DFT results

BaMgAuGa₂(100) [Imm2], 6.7 Å thin film; DFT-r2SCAN; mean distance to the closest neighbouring atom: 2.779 Å; distance between the top and bottom atomic planes of the slab: 4.512 Å; shortest interatomic distance d_min: 2.563 Å
Sc₃Zr(0001) [P6₃/mmc], 5.1 Å thin film; DFT-r2SCAN; mean distance to the closest neighbouring atom: 2.950 Å; distance between the top and bottom atomic planes of the slab: 2.343 Å; shortest interatomic distance d_min: 2.950 Å
Ca2MgAu [P4/mmm], (110) surface, 5.1 Å film; DFT-r2SCAN; mean distance to the closest neighbouring atom: 3.000 Å; distance between the top and bottom atomic planes of the slab: 2.783 Å; shortest interatomic distance d_min: 2.943 Å
TiNbGe [I4/mmm], (100) surface, 11.2 Å film; DFT-r2SCAN; mean distance to the closest neighbouring atom: 2.628 Å; distance between the top and bottom atomic planes of the slab: 9.765 Å; shortest interatomic distance d_min: 2.577 Å
Ga₄Al₂AsSb₅(100) [C2], 12.8 Å thin film; DFT-HSE06; mean distance to the closest neighbouring atom: 2.574 Å; distance between the top and bottom atomic planes of the slab: 11.26 Å; shortest interatomic distance d_min: 2.446 Å
LiCl [P42/mnm], (100) surface, 13.1 Å film; DFT-HSE06; mean distance to the closest neighbouring atom: 2.306 Å; distance between the top and bottom atomic planes of the slab: 10.62 Å; shortest interatomic distance d_min: 2.233 Å
NbV2Mo [P4/mmm], (110) surface, 8.7 Å film; DFT-r2SCAN; mean distance to the closest neighbouring atom: 2.572 Å; distance between the top and bottom atomic planes of the slab: 6.578 Å; shortest interatomic distance d_min: 2.517 Å
RbLi₂SbBr₆(112̄0) [R3̄], 10.3 Å thin film; DFT-PBEsol; mean distance to the closest neighbouring atom: 2.668 Å; distance between the top and bottom atomic planes of the slab: 9.267 Å; shortest interatomic distance d_min: 2.427 Å
MgRuIrGe(110) [F4̄3m], 8.5 Å thin film; DFT-r2SCAN; mean distance to the closest neighbouring atom: 2.576 Å; distance between the top and bottom atomic planes of the slab: 7.169 Å; shortest interatomic distance d_min: 2.538 Å
Mg₅NiZn₄(110) [P4/mmm], 9.0 Å thin film; DFT-r2SCAN; mean distance to the closest neighbouring atom: 2.725 Å
VCo₄Ga₃(100) [I4/mmm], 10.0 Å thin film; DFT-PBEsol; mean distance to the closest neighbouring atom: 2.391 Å; distance between the top and bottom atomic planes of the slab: 8.563 Å; shortest interatomic distance d_min: 2.287 Å
VSCl [C2/m], isolated sheet, 2 monolayers; r²SCAN+D3(BJ); mean distance to the closest neighbouring atom: 2.350 Å; distance between the outermost atomic planes: 8.798 Å; average layer-to-layer distance: 5.882 Å
Pd₈In(110) [I4/mmm], 17.6 Å thin film; DFT-r2SCAN; mean distance to the closest neighbouring atom: 2.771 Å; distance between the top and bottom atomic planes of the slab: 15.80 Å; shortest interatomic distance d_min: 2.764 Å
Hf3Zn2 [P4/mmm], (101) surface, 9.5 Å film; DFT-r2SCAN; mean distance to the closest neighbouring atom: 2.829 Å; distance between the top and bottom atomic planes of the slab: 9.291 Å; shortest interatomic distance d_min: 2.760 Å
BiTeS(110) [C2/m], 4.1 Å thin film; DFT-PBEsol; mean distance to the closest neighbouring atom: 2.661 Å; distance between the top and bottom atomic planes of the slab: 2.203 Å; shortest interatomic distance d_min: 2.537 Å
ZrTiAg(101) [P4/nmm], 9.7 Å thin film; DFT-r2SCAN; mean distance to the closest neighbouring atom: 2.820 Å; distance between the top and bottom atomic planes of the slab: 8.679 Å; shortest interatomic distance d_min: 2.698 Å
Zr₂TiMoSe₈ [C2/m], isolated sheet, 1L; r²SCAN+rVV10; mean distance to the closest neighbouring atom: 2.590 Å; distance between the outermost atomic planes: 3.235 Å; lattice parameter a: 7.223 Å; length of lattice vector b: 12.51 Å
W2S3Se [P21/m], sheet, 1 layer; r²SCAN+D3(BJ); mean distance to the closest neighbouring atom: 2.425 Å; distance between the outermost atomic planes: 3.278 Å; lattice parameter a: 3.204 Å; length of lattice vector b: 5.544 Å
TiTa [P4/nmm], (001) surface, 19.3 Å film; DFT-r2SCAN; mean distance to the closest neighbouring atom: 2.808 Å; distance between the top and bottom atomic planes of the slab: 17.61 Å; shortest interatomic distance d_min: 2.773 Å
CoAlGe [P4/nmm], (100) surface, 11.7 Å film; DFT-r2SCAN; mean distance to the closest neighbouring atom: 2.375 Å; distance between the top and bottom atomic planes of the slab: 10.17 Å; shortest interatomic distance d_min: 2.303 Å
KNa₄I₅(100) [Immm], 9.2 Å thin film; DFT-HSE06; mean distance to the closest neighbouring atom: 3.113 Å; distance between the top and bottom atomic planes of the slab: 7.362 Å; shortest interatomic distance d_min: 3.030 Å
MgSiPAs(010) [Cc], 12.4 Å thin film; DFT-HSE06; mean distance to the closest neighbouring atom: 2.339 Å; distance between the top and bottom atomic planes of the slab: 11.23 Å; shortest interatomic distance d_min: 2.216 Å
CrP2 [C2/m], (100) surface, 14.1 Å film; DFT-r2SCAN; mean distance to the closest neighbouring atom: 2.301 Å; distance between the top and bottom atomic planes of the slab: 12.45 Å; shortest interatomic distance d_min: 2.184 Å
Pd₃Au₄Cu(010) [C2/m], 4.0 Å thin film; DFT-r2SCAN; mean distance to the closest neighbouring atom: 2.688 Å; distance between the top and bottom atomic planes of the slab: 2.103 Å; shortest interatomic distance d_min: 2.632 Å